DFT results

1. a 5-atom Cu cluster on bare Ge(100), with buckled dimers (p(2×2)), lowest flat-lying form: r2SCAN+rVV10 smallest Cu-Cu separation within the cluster 2.39 Å, shortest interatomic distance to Ge in the surface 2.35 Å, sum of the Bader charges of the cluster atoms 0.43 e, Σm_Hirshfeld over the cluster atoms (spin only) 0.0 Bohr magnetons, energy to detach the cluster from the support with its shape held frozen (positive if bound) 8.84 eV
2. gas-phase dissociation of the loosely bound SeBr(NH2)⁻ complex into SeBr⁻ and NH2: ωB97M-V//ωB97X-D3(BJ) (remark: not checked against measurements) energy change on dissociation at 0 K 1.96 eV
3. gas-phase reaction GeH3(OiPr) → GeH3(OH) + propene: transition-state theory on ωB97M-V//PBE0-D3(BJ) (remark: not checked against measurements) log10[k∞(200 °C)/s⁻¹] -14.8, log10[k∞(300 °C)/s⁻¹] -9.8, log10[k∞(400 °C)/s⁻¹] -6.3
4. one gold atom on an unsupported 1H-WS2 monolayer with two neighbouring columns of sulfur removed, adsorption geometry, 77-atom sheet under periodic boundary conditions: HSE06+rVV10 on r2SCAN+rVV10 geometries highest occupied eigenvalue aligned to the electrostatic vacuum potential on the atom's side -5.51 eV, energy of the lowest unoccupied state referenced to the atom-side vacuum level -4.65 eV
5. perovskite (BaTiO3)_8 containing 5 substitutional Ca at Ba positions, one SQS realization, cell and positions fully optimized at 0 GPa, Pmm2, axes apc ≤ bpc ≤ cpc: LDA (remark: not checked against measurements; the perovskite cell's tilts and polarity may come from its cation order) avg. ∠M–X–M (X = anion linking MX₆ octahedra) 162.7 °
6. Ru(0001) with adsorbed cyclo-C(CHCH)CHCHCHCH: rev-vdW-DF2 (remark: this method missed its lab check) formation energy with CH4(g) and H2(g) as reference states 5.17 eV
7. 4H-carborundum, bismuth substitutional on carbon, 4H phase, defect on the C h site, charge state +1, without free-carrier scattering, orientationally averaged: r2SCAN + T-matrix and Boltzmann transport (remark: this method missed its lab check on dopants that give free carriers; the defect's scattering is probably a little low; rough, as it's largely extrapolated to long waves) lattice thermal conductivity κL (300 K, 1e21 defects/cm³) 31.8 W/(m K)
8. monoclinic hafnium zirconate in #7, magnesium substitutional on hafnium, polar orthorhombic phase, Hf and Zr in alternate (001) planes, charge -1, spin 1/2, about C1 symmetry, nucleus: O with 2 Hf at 2.03 to 2.21 Å and 1 Zr at 2.17 Å, 2.6 Å from the atom with the most spin: DD-PBE0 on HSE06 geometries ¹⁷O hyperfine coupling (Axx + Ayy + Azz)/3 -12.9 MHz, anisotropic part b of the ¹⁷O hyperfine interaction (A∥ = a_iso + 2b) -13.2 MHz, ¹⁷O quadrupolar coupling constant CQ 1.88 MHz, integrated spin magnetization in the atom's Voronoi volume 0.075 electrons
9. F/Cu(111) at a coverage of 1.5 atoms/nm², recoil ejection of F from the surface, 0.66 nm² slab at 0 K, outermost F launched along the outward normal, 3 bonds to substrate Cu: r2SCAN molecular dynamics (remark: not checked against measurements; may be off, as the trajectory didn't conserve energy well; the fragment may still share charge with the slab where its flight was stopped) outward E_kin of F after escape (estimate for 4.365 eV recoil) 0.12 eV
10. otherwise clean Si(001)-(2×1) surface, reaction SiH2Cl* → SiHCl* + H* (decomposition of an adsorbed fragment; the group's H moves to a surface Si atom that is three or more bonds from its site, and its Si atom bonds to a surface Si atom that is two bonds from its site) at the two atoms of one dimer (Si-SiH2Cl and Ge-Cl), 2.36 nm² slab cell: rev-vdW-DF2//r2SCAN+rVV10 (remark: r2SCAN+rVV10 missed its lab check on barriers; a bare dimer is flat rather than buckled in some state; a spin crossing wasn't calculated; its electronic state is in doubt) E_act 1.00 eV, reverse activation barrier Ea(rev) 1.31 eV
11. perovskite CaTiO3 with 1 Sc for Ti and 1 Ta for Ti in 8 formula units, lowest arrangement found, stress-free, space group P1: PBEsol (remark: not checked against measurements) softest optical mode frequency at Γ (40 atoms per cell, LO-TO splitting not included) 51 cm-1, frequency of the hardest optical Γ mode in the 40-atom cell with no LO-TO correction 832 cm-1
12. the reaction CNH2* → CNH* + H* on Rh(111): harmonic transition-state theory on r2SCAN+rVV10//rev-vdW-DF2 (remark: the same calculation in rev-vdW-DF2 missed its lab check on barriers; the slab's lower magnetic state isn't used) decadic logarithm of the forward rate coefficient in s⁻¹ at 200 °C -0.6, decadic logarithm of the forward rate coefficient in s⁻¹ at 300 °C 1.7, decadic logarithm of the forward rate coefficient in s⁻¹ at 400 °C 3.2, log₁₀(k_−1/s⁻¹), reverse step, per site with θ = 1 for each reacting adsorbate, T = 300 °C 3.2
13. gaseous InH2F, name: fluorodihydridoindium: ωB97X-D3(BJ) Hirshfeld charge q(In) 0.62 e, Hirshfeld charge on each H atom -0.12 e, Hirshfeld charge q(F) -0.39 e
14. MoH(EtCp)2 adsorbed on Mo(110): optB88-vdW//rev-vdW-DF2 (remark: the same calculation in rev-vdW-DF2 missed its lab check) formation energy (reference species: Mo(s), CH4(g), H2(g)) 9.80 eV
15. gaseous AsCl2(OiPr): PBE0-D3(BJ) coordination bond length As-Cl, central atom to ligand 2.196 Å, coordination bond length As-O, central atom to ligand 1.736 Å, q_IAO of the central As 0.98 e, net Bader charge on the As center 1.56 e
16. gas-phase reaction SnH3(NH2) → SnH2(NH2) + H: a collision-limit estimate on CCSD(T)//PBE0-D3(BJ) (remark: not checked against measurements) upper limit of log10 k∞ (k∞ in s⁻¹) at 200 °C -17.5, upper limit of log10 k∞ (k∞ in s⁻¹) at 300 °C -11.6, upper limit of log10 k∞ (k∞ in s⁻¹) at 400 °C -7.4
17. amorphous InGaZnO4, O atom (neighbours Ga at 1.91 Å (which has 4 O), Ga at 1.92 Å (4 O), Ga at 1.97 Å (5 O), Zn at 2.06 Å (6 O)), defect-free, quenched sample 2, 1 eV broadening, energy scale calibrated to ZnO's measured peak: LAK with a full core hole on r2SCAN geometries (remark: such values missed their lab check; a learned potential made the glass) rising-edge energy at 0.25 Mb in the O K-edge absorption spectrum 532.84 eV, normalized first moment of the O K-edge XAS spectrum over 528–548 eV 539.23 eV, photon energy of the 1st of 2 absorption maxima at the oxygen K edge 534.9 eV, photon energy of O K-edge absorption peak 2 of 2 540.0 eV
18. gas-phase ion-pair formation e⁻ + SbHMe → SbMe⁺ + H⁻ + e⁻: ωB97M-V//ωB97X-D3(BJ) (remark: not checked against measurements) thermochemical onset at 0 K 9.75 eV
19. short-circuited Ir(110)/Hf0.5Zr0.5O2(001)/Ir(110) capacitor with a polar Pca2_1 film, 8 cation planes thick, ordered alloy, fcc Ir strained to fit the film, abrupt single-domain model, polarization counted from cubic fluorite, at the interface that the polarization points away from: r2SCAN+rVV10 (remark: not checked against measurements) height of the first electrode layer above the film's outermost cations 2.86 Å, interface-plane rumpling on the electrode side 0.22 Å, net Bader charge on the half of the electrode adjacent to the interface 1.24 e/nm², average atoms-in-molecules (AIM) charge q(O) of the film's outermost oxygen -1.13 e, greatest out-of-plane protrusion of the film's O atoms past its interfacial cation layer 1.46 Å
20. the gas-phase dissociative electron attachment e⁻ + CMe4 → tBu⁻ + CH3, parent molecule: neopentane: ωB97M-V//ωB97X-D3(BJ) (remark: not checked against measurements) thermochemical onset at 0 K 3.80 eV
21. Ge substitutional at the Sn site of freestanding single-layer SnO: HSE06 (remark: an unsure charge correction; such values missed their lab check) (+2/0) defect level above the top of the valence band 0.69 eV, (+2/0) defect level below the bottom of the conduction band 3.30 eV, vacuum-referenced (+2/0) charge transition level -5.41 eV
22. aqueous cleavage of the Si-O bond of Si(CH=CH2)(OH)2-OSiH3 (a cluster model of a low-k film or a silane's monolayer) by H3PO4, microsolvated by 3 extra waters, 1 mol/L etchant, associative route: ωB97M-V/SMD//B3LYP-D4 (remark: this method missed its lab check) ΔG of the reactant complex vs. separated reactants (25 °C) 21.4 kJ/mol, ΔG‡(TS1) vs. separated reactants (Si–O formation, 25 °C) 58.3 kJ/mol, relative free energy ΔG of the adduct IM1 at 25 °C (separated reactants taken as zero) 54.3 kJ/mol, ΔG of TS2 vs. separated reactants (H transfer, 25 °C) 85.0 kJ/mol, Gibbs free energy of the second intermediate (adduct) relative to the separated reactants at 25 °C 66.9 kJ/mol, relative free energy of the product complex (PC) at 25 °C, with the sum of the isolated reactants set to zero 22.8 kJ/mol
23. 2L WS2 (3R, AbA/BcB), site letters run upward, cations lowercase and anions uppercase, doped between two symmetric gate electrodes, Fermi statistics at 300 K, nuclei fixed: rev-vdW-DF2 with spin-orbit coupling (remark: not checked against measurements) carrier fraction in layer 1 (counted from the bottom) at 0.3×10¹³ cm⁻² electron doping 0.62, carrier fraction in layer 2 (counted from the bottom) at 0.3×10¹³ cm⁻² electron doping 0.38, carrier fraction in layer 1 (counted from the bottom) at 1×10¹³ cm⁻² electron doping 0.60, carrier fraction in layer 2 (counted from the bottom) at 1×10¹³ cm⁻² electron doping 0.40, carrier fraction in layer 1 (counted from the bottom) at 3×10¹³ cm⁻² electron doping 0.58, carrier fraction in layer 2 (counted from the bottom) at 3×10¹³ cm⁻² electron doping 0.42
24. an isolated pair of neutral Sr and Mo atoms, lowest electronic state found, relative to the separate atoms: scalar-relativistic r2SCAN (remark: not checked against measurements; the basis may hold a barely bound electron too tightly) interaction energy at a separation of 0.35 Å 6578.8 eV